Calculated properties

compound & space group & functional & result \\
\hline
scandium aluminum telluride ScAl2Te4 & P63mc & rev-vdW-DF2 & density 4.70 g/cm³; energy above competing phases 71 meV/atom; states at Fermi level 0.46 per eV per atom \\
Cr2FeLiMgO8V & C2/m & r²SCAN & density 4.27 g/cm³; energy above competing phases 51 meV/atom; cohesive energy 5.43 eV/atom \\
K2PdAs2S5 & Cmcm & r²SCAN & density 3.06 g/cm³; energy above competing phases 78 meV/atom; cohesive energy 3.27 eV/atom \\
Ca3Pd15Bi2 intermetallic & P63/mmc & r²SCAN & density 10.32 g/cm³; energy above competing phases 34 meV/atom; cohesive energy 4.03 eV/atom; states at Fermi level 0.47 per eV per atom \\